First-principles data

Within r²SCAN+rVV10, Ni2PtSn4 in C2/m is found to have a ΔH_f of -0.34 eV atom⁻¹.

Within DFT (PBEsol), Sc4Sb3S in Cmmm is found to have a V/N of 22.6 Å^3/atom.

Within r2SCAN meta-GGA, BaPbO2 in C2/c, #15 is found to have a total magnetic moment per atom of 0.00 μB/atom.

Na3SmCl6 in R3, #146 was studied in r²SCAN+rVV10, where its V/N equals 25.9 Å^3/atom.

Within HSE06 hybrid DFT, Pb4TiO10 in P-1, #2 is found to have a calculated E_g of 1.29 eV.

Within r2SCAN meta-GGA, Li2SnN2 in I-42d is found to have a ΔH_f of -0.37 eV atom⁻¹.

a (111)-oriented Ti6Ga2O surface in Fm-3m, #225 was studied in r2SCAN meta-GGA, where its workfunction equals 4.33 eV.

The (001) surface of La17Sn6MoO36 in P1 was studied in r2SCAN meta-GGA, where its surface energy σ equals 0.47 J/m^2.

Within r2SCAN meta-GGA, RbTaB2O6 in Pmn21, #31 is found to have a V/N of 14.0 Å^3/atom.

OsIn31P32 in P-43m, #215 was studied in r²SCAN+rVV10, where its ρ equals 4.87 g/cm3, its energy relative to competing phases equals 45 meV/atom, its cohesive energy equals 3.50 eV atom⁻¹ and its electronic density of states at the Fermi level N(E_F) equals 0.14 per eV per atom.

Within r²SCAN+rVV10, a (11-20)-oriented (SF6)(SeF6)7 surface in R-3, #148 is found to have a surface energy σ of 0.12 J/m^2.

CuCdAlS3 in Cm, #8 was studied in the study of doping limits (r²SCAN, against HSE06's band edges), where its n-type doping limit below the conduction band minimum equals 0.53 eV, its p-type pinning energy relative to the VBM equals -0.06 eV and its larger of the n-type and p-type doping limits equals 0.53 eV.